process FeF(CO)2(g) + e⁻ → Fe(CO)2(g) + F⁺(g) + 2e⁻
functional: B2GP-PLYP-D3(BJ)//ωB97X-D3(BJ)
remark: not checked against measurements; the double hybrid and the other functionals disagree; a ground state's spin is unsure; spin-contaminated
thermochemical threshold at 0 K: 21.55 eV

the gas-phase dissociative electron attachment e⁻ + YBr2 → YBr + Br⁻
functional: B2GP-PLYP-D3(BJ)//ωB97X-D3(BJ)
remark: not checked against measurements
thermochemical threshold at 0 K: 1.14 eV